First-principles data

formula & space group & theory & result \\
\hline
ordered Sn$_{0.5}$Ge$_{0.5}$I$_{2}$ & P2/m, #10 & r2SCAN+rVV10 shifted to the HSE06 gap & refractive index at 589 nm (along a) 2.92; refractive index at 589 nm (along b) 3.08; refractive index at 589 nm (along c) 3.10 \\
Al1 Pt1 Ru1 Sc1 & Pmmm, #47 & r2SCAN & interband ε2 (0.5 eV) 36; interband ε2 (0.75 eV) 32; interband ε2 (1 eV) 35; interband ε2 (1.25 eV) 32; interband ε2 (1.5 eV) 27; interband ε2 (2 eV) 25 \\
Cu1 O12 P3 Th2 & C2/c, #15 & r2SCAN & mean Bader basin volume (Cu) 21.6 Å³; mean Bader basin volume (Th) 17.2 Å³; mean Bader basin volume (P) 2.8 Å³; mean Bader basin volume (O) 15.4 Å³ \\
Ca1 Ir2 O6 & Pnma, #62 & r2SCAN & log moment slope with log volume 1.08; hydrostatic bulk modulus 157 GPa \\
As2 O8 Pb3 & P2$_{1}$/c, #14 & r2SCAN & elastic constant (C44) 29.1 GPa; elastic constant (C55) 21.6 GPa; elastic constant (C66) 28.7 GPa; elastic constant (C15) 11.9 GPa; elastic constant (C25) -2.3 GPa; elastic constant (C35) -3.9 GPa \\
CaPt2Al2 & I4/mmm & r2SCAN & mean Bader basin volume (Ca) 13.4 Å³; mean Bader basin volume (Pt) 33.4 Å³; mean Bader basin volume (Al) 6.6 Å³ \\
Bi25VO40 & C2 & r2SCAN & electrons per atom (filled shells, Bi 6s) 1.7; band centre from the valence band top (filled shells, Bi 6s) -8.57 eV; electrons per atom (filled shells, Bi 6p) 1.4; band centre from the valence band top (filled shells, Bi 6p) -3.77 eV; electrons per atom (filled shells, V 3d) 3.0; band centre from the valence band top (filled shells, V 3d) -3.85 eV \\
Cu2 S1 Y8 & C2/m, #12 & r2SCAN & electrons per atom (filled shells, Y 4d) 2.1; band centre from the Fermi level (filled shells, Y 4d) -1.30 eV; electrons per atom (filled shells, Cu 3d) 9.7; band centre from the Fermi level (filled shells, Cu 3d) -3.34 eV; electrons per atom (filled shells, S 3p) 4.6; band centre from the Fermi level (filled shells, S 3p) -5.08 eV \\
Ge1 Rh5 Sc6 & Immm, #71 & r2SCAN & elastic constant (C44) 53.5 GPa; elastic constant (C55) 45.2 GPa; elastic constant (C66) 56.0 GPa \\
Ca3 F2 Sn1 & Cmcm, #63 & r2SCAN & elastic constant (C44) 31.6 GPa; elastic constant (C55) 38.5 GPa; elastic constant (C66) 25.4 GPa \\
Al7 Ge4 La2 Ni1 & P$\bar{4}$2$_{1}$m, #113 & r2SCAN & electrons per atom (filled shells, La 5d) 2.2; band centre from the Fermi level (filled shells, La 5d) -2.89 eV; electrons per atom (filled shells, La 4f) 0.2; band centre from the Fermi level (filled shells, La 4f) -1.74 eV; electrons per atom (filled shells, Ni 3d) 8.9; band centre from the Fermi level (filled shells, Ni 3d) -2.78 eV \\
Al2 Cu4 Mn1 Sc1 & P4/mmm, #123 & r2SCAN & interband ε2 (0.5 eV) 35; interband ε2 (0.75 eV) 28; interband ε2 (1 eV) 27; interband ε2 (1.25 eV) 34; interband ε2 (1.5 eV) 29; interband ε2 (2 eV) 12 \\
In1 Ni1 Rh1 Ti1 & I$\bar{4}$m2, #119 & r2SCAN & electrons per atom (filled shells, Ti 3d) 2.8; band centre from the Fermi level (filled shells, Ti 3d) -2.34 eV; electrons per atom (filled shells, Ni 3d) 8.9; band centre from the Fermi level (filled shells, Ni 3d) -2.15 eV; electrons per atom (filled shells, Rh 4d) 8.4; band centre from the Fermi level (filled shells, Rh 4d) -3.03 eV \\
ordered In$_{0.5}$Al$_{0.5}$Sb & P$\bar{4}$m2, #115 & r2SCAN+rVV10 shifted to the HSE06 gap & calculated onset above band gap 0.10 eV; onset of direct absorption at 10 per μm 2.18 eV; direct absorption at 589 nm 7.7 per μm; efficiency of an ideal solar cell 0.5 μm thick by direct absorption 29.6 % \\
N4 Na2 Np1 Ta1 & P2/m, #10 & r2SCAN & volume 13.2 Å³/atom \\
F1 Rb1 Se2 Th1 & P2$_{1}$/m, #11 & r2SCAN with spin–orbit coupling & r2SCAN gap with the coupling 2.93 eV \\